With r²SCAN, we obtain for PdAl4Ge (I41/amd) a plasma frequency of 3.92 eV, a rms Fermi velocity of 6.97 ×10⁵ m/s, a resistivity times mean free path of 23.9 ×10⁻¹⁶ Ω m², a lowest plasma frequency of 3.86 eV, a highest plasma frequency of 3.96 eV and a resistivity times mean free path along best axis of 23.3 ×10⁻¹⁶ Ω m².
With r²SCAN, we obtain for tetragonal LaNiAuGa2 (P4/nmm) a plasma frequency of 4.36 eV, a rms Fermi velocity of 4.90 ×10⁵ m/s, a resistivity times mean free path of 13.2 ×10⁻¹⁶ Ω m², a lowest plasma frequency of 2.77 eV, a highest plasma frequency of 4.97 eV and a resistivity times mean free path along best axis of 10.2 ×10⁻¹⁶ Ω m².
With r²SCAN, we obtain for orthorhombic Sc6Ni5Rh (Cmmm) a plasma frequency of 5.73 eV, a rms Fermi velocity of 5.64 ×10⁵ m/s, a resistivity times mean free path of 8.64 ×10⁻¹⁶ Ω m², a lowest plasma frequency of 5.67 eV, a highest plasma frequency of 5.77 eV and a resistivity times mean free path along best axis of 8.52 ×10⁻¹⁶ Ω m².
With r²SCAN, we obtain for monoclinic Sc8As4Se3 (C2/m) a plasma frequency of 2.78 eV, a rms Fermi velocity of 3.58 ×10⁵ m/s, a resistivity times mean free path of 25.4 ×10⁻¹⁶ Ω m², a lowest plasma frequency of 2.60 eV, a highest plasma frequency of 2.92 eV and a resistivity times mean free path along best axis of 22.9 ×10⁻¹⁶ Ω m².
With r²SCAN, we obtain for orthorhombic Y2InSi2 (Pbam) a plasma frequency of 2.97 eV, a rms Fermi velocity of 4.97 ×10⁵ m/s, a resistivity times mean free path of 28.8 ×10⁻¹⁶ Ω m², a lowest plasma frequency of 2.74 eV, a highest plasma frequency of 3.28 eV and a resistivity times mean free path along best axis of 21.5 ×10⁻¹⁶ Ω m².
Calculations on monoclinic Ba8PtIn2 (C2/m) with r²SCAN yield a plasma frequency of 1.45 eV, a rms Fermi velocity of 2.31 ×10⁵ m/s, a resistivity times mean free path of 60.2 ×10⁻¹⁶ Ω m², a lowest plasma frequency of 1.05 eV, a highest plasma frequency of 1.74 eV and a resistivity times mean free path along best axis of 43.2 ×10⁻¹⁶ Ω m².
With r²SCAN, we obtain for monoclinic YRhGe3 (P2/m) a plasma frequency of 3.98 eV, a rms Fermi velocity of 5.29 ×10⁵ m/s, a resistivity times mean free path of 17.8 ×10⁻¹⁶ Ω m², a lowest plasma frequency of 2.89 eV, a highest plasma frequency of 4.52 eV and a resistivity times mean free path along best axis of 15.1 ×10⁻¹⁶ Ω m².
Calculations on monoclinic Sc6AlAs2Se3 (C2/m) with r²SCAN yield a plasma frequency of 3.11 eV, a rms Fermi velocity of 5.05 ×10⁵ m/s, a resistivity times mean free path of 26.6 ×10⁻¹⁶ Ω m², a lowest plasma frequency of 2.88 eV, a highest plasma frequency of 3.28 eV and a resistivity times mean free path along best axis of 23.8 ×10⁻¹⁶ Ω m².
With r²SCAN, we obtain for orthorhombic CuGa6 (Cmcm) a plasma frequency of 7.19 eV, a rms Fermi velocity of 9.98 ×10⁵ m/s, a resistivity times mean free path of 10.0 ×10⁻¹⁶ Ω m², a lowest plasma frequency of 6.27 eV, a highest plasma frequency of 8.05 eV and a resistivity times mean free path along best axis of 8.47 ×10⁻¹⁶ Ω m².
Calculations on tetragonal MgZr2Pd9 (P4/mmm) with r²SCAN yield a plasma frequency of 3.64 eV, a rms Fermi velocity of 4.50 ×10⁵ m/s, a resistivity times mean free path of 19.4 ×10⁻¹⁶ Ω m², a lowest plasma frequency of 2.36 eV, a highest plasma frequency of 4.14 eV and a resistivity times mean free path along best axis of 15.8 ×10⁻¹⁶ Ω m².
Calculations on tetragonal Zr4NiRu (I422) with r²SCAN yield a plasma frequency of 2.91 eV, a rms Fermi velocity of 2.14 ×10⁵ m/s, a resistivity times mean free path of 14.1 ×10⁻¹⁶ Ω m², a lowest plasma frequency of 2.86 eV, a highest plasma frequency of 3.00 eV and a resistivity times mean free path along best axis of 13.9 ×10⁻¹⁶ Ω m².
Calculations on La2PdAl6Si4 (R-3m) with r²SCAN yield a plasma frequency of 3.57 eV, a rms Fermi velocity of 6.40 ×10⁵ m/s, a resistivity times mean free path of 25.7 ×10⁻¹⁶ Ω m², a lowest plasma frequency of 1.97 eV, a highest plasma frequency of 4.15 eV and a resistivity times mean free path along best axis of 19.4 ×10⁻¹⁶ Ω m².
Calculations on hexagonal Ca2CoGa3 (P6_3/mmc) with r²SCAN yield a plasma frequency of 2.71 eV, a rms Fermi velocity of 3.59 ×10⁵ m/s, a resistivity times mean free path of 26.4 ×10⁻¹⁶ Ω m², a lowest plasma frequency of 2.39 eV, a highest plasma frequency of 2.86 eV and a resistivity times mean free path along best axis of 24.5 ×10⁻¹⁶ Ω m².
With r²SCAN, we obtain for ThSi2-type erbium disilicide a plasma frequency of 5.31 eV, a rms Fermi velocity of 7.63 ×10⁵ m/s, a resistivity times mean free path of 13.9 ×10⁻¹⁶ Ω m², a lowest plasma frequency of 4.52 eV, a highest plasma frequency of 6.62 eV and a resistivity times mean free path along best axis of 9.70 ×10⁻¹⁶ Ω m².
With r²SCAN, we obtain for tetragonal Y3Pt5Cu2 (P4/mbm) a plasma frequency of 3.64 eV, a rms Fermi velocity of 4.95 ×10⁵ m/s, a resistivity times mean free path of 19.4 ×10⁻¹⁶ Ω m², a lowest plasma frequency of 2.91 eV, a highest plasma frequency of 4.78 eV and a resistivity times mean free path along best axis of 11.3 ×10⁻¹⁶ Ω m².
Calculations on Mn4FeC2 (C2) with r²SCAN yield a plasma frequency of 1.65 eV, a rms Fermi velocity of 1.40 ×10⁵ m/s, a resistivity times mean free path of 27.6 ×10⁻¹⁶ Ω m², a lowest plasma frequency of 1.51 eV, a highest plasma frequency of 1.89 eV and a resistivity times mean free path along best axis of 22.2 ×10⁻¹⁶ Ω m².